Calculated properties

## Mg4SnSi3N8 (P3m1)
r2SCAN results
ΔE_f: -0.84 eV atom⁻¹